compound; space group; system; functional; compression modulus [GPa]
BaSrCuO2Te; P4mm, #99; (1+1) SL; MACE-MPA-0 (machine-learned potential); 59